Task: estimate the r2SCAN result for In2Te in Cmcm, orthorhombic (+2% (100) biaxial strain, out-of-plane dimension fixed).
Answer: minimum optical phonon frequency ω_min at the Γ point (imaginary modes negative) 15.72 cm-1

Q: What does optPBE-vdW give for Sn2STeSe2 in Cm?
A: The minimum optical phonon frequency ω_min at the Γ point (imaginary modes negative) is 45.70 cm-1.

Q: What does r²SCAN+D3(BJ) give for AlLaSb2S6 in R3m, rhombohedral?
A: The minimum optical phonon frequency ω_min at the Γ point (imaginary modes negative) is -46.02 cm-1.

Q: What does PET-OMAD-S (machine-learned potential) give for ordered Cd0.625Hg0.125Zn0.25Te in P3m1, trigonal?
A: The minimum optical phonon frequency ω_min at the Γ point (imaginary modes negative) is 14.06 cm-1, the mean κ_lat (T = 300 K) is 1.591 W/(m·K), the 300 K lattice thermal conductivity (LTC) transverse to the c axis is 1.813 W/(m·K), the κph ∥ c at room temperature is 1.148 W/(m·K) and the lattice thermal conductivity (κxx + κyy + κzz)/3 at room temperature with one isotope per element is 1.608 W/(m·K).

Q: What does vdW-DF-cx give for wurtzite InP in P6_3mc, hexagonal (under +4.5% shear between [11-20] and [0001])?
A: The minimum optical phonon frequency ω_min at the Γ point (imaginary modes negative) is 44.33 cm-1.

Task: estimate the r2SCAN result for Al3Cu2 in P-3m1, trigonal (uniaxially strained by +2% along [11-20]).
Answer: minimum optical phonon frequency ω_min at the Γ point (imaginary modes negative) 116.7 cm-1

Q: What does PBEsol give for HgLaMg2P3 in P6_3/mmc, hexagonal?
A: The minimum optical phonon frequency ω_min at the Γ point (imaginary modes negative) is 10.82 cm-1.

Task: estimate the r2SCAN result for Fe4W in I4/mmm, tetragonal.
Answer: minimum optical phonon frequency ω_min at the Γ point (imaginary modes negative) 132.6 cm-1

Q: What does PET-MAD-S 1.6 (machine-learned potential) give for VWCSi in Pmm2, orthorhombic?
A: The minimum optical phonon frequency ω_min at the Γ point (imaginary modes negative) is 164.1 cm-1.

Task: estimate the PBEsol result for zircon VScO4.
Answer: minimum optical phonon frequency ω_min at the Γ point (imaginary modes negative) 97.51 cm-1, mean κ_lat (T = 300 K) 3.713 W/(m·K), 300 K lattice thermal conductivity (LTC) transverse to the c axis 3.794 W/(m·K), κph ∥ c at room temperature 3.552 W/(m·K) and lattice thermal conductivity (κxx + κyy + κzz)/3 at room temperature with one isotope per element 3.716 W/(m·K)

Task: estimate the PBEsol result for MoAl3 in P63/mmc.
Answer: minimum optical phonon frequency ω_min at the Γ point (imaginary modes negative) -165.2 cm-1

Task: estimate the PET-OMAD-S (machine-learned potential) result for Sr2ZnSi in Amm2.
Answer: minimum optical phonon frequency ω_min at the Γ point (imaginary modes negative) 96.15 cm-1

Q: What does r2SCAN give for CuNi4Sc in F-43m, cubic (at 4 GPa)?
A: The minimum optical phonon frequency ω_min at the Γ point (imaginary modes negative) is 124.9 cm-1.

Q: What does r2SCAN give for MgYSn2 in P4/mmm?
A: The minimum optical phonon frequency ω_min at the Γ point (imaginary modes negative) is 82.84 cm-1.

Task: estimate the PET-OMAD-S (machine-learned potential) result for In2AuPt5 in I4/mmm, tetragonal.
Answer: minimum optical phonon frequency ω_min at the Γ point (imaginary modes negative) 61.22 cm-1

Q: What does PET-OMat-S (machine-learned potential) give for ZrCaK2S4 in P2/m, monoclinic?
A: The minimum optical phonon frequency ω_min at the Γ point (imaginary modes negative) is 46.96 cm-1.

Q: What does MACE-MPA-0 (machine-learned potential) give for NbNi2PO7 in Cm, monoclinic (remark: not the ground state)?
A: The minimum optical phonon frequency ω_min at the Γ point (imaginary modes negative) is 95.79 cm-1.

Q: What does PBEsol give for CaGeF6 in R-3 (remark: doubtful: two programs disagree under PBEsol)?
A: The minimum optical phonon frequency ω_min at the Γ point (imaginary modes negative) is 68.16 cm-1.

Q: What does vdW-DF3-opt2 give for ZnAl2S4 in R-3m?
A: The minimum optical phonon frequency ω_min at the Γ point (imaginary modes negative) is 54.28 cm-1.

Task: estimate the PET-OMAD-S (machine-learned potential) result for CuIrZr in Cmcm, orthorhombic.
Answer: minimum optical phonon frequency ω_min at the Γ point (imaginary modes negative) 95.98 cm-1

Task: estimate the GFN1-xTB (tight binding) result for ε-TiO (+4.5% (0001) biaxial strain).
Answer: minimum optical phonon frequency ω_min at the Γ point (imaginary modes negative) 58.30 cm-1

Q: What does PET-OMat-S (machine-learned potential) give for ordered Sn0.25Ge0.625Si0.125 in P3m1, trigonal (uniaxially strained by -1.5% along [0001])?
A: The minimum optical phonon frequency ω_min at the Γ point (imaginary modes negative) is 37.39 cm-1.

Task: estimate the rVV10 result for Hf2Se3Te in P3m1 (-2.25% uniaxial strain along [1-100], other dimensions held).
Answer: minimum optical phonon frequency ω_min at the Γ point (imaginary modes negative) 21.45 cm-1

Task: estimate the PBEsol result for Bi2MgO6 in P-31m, trigonal.
Answer: minimum optical phonon frequency ω_min at the Γ point (imaginary modes negative) 47.69 cm-1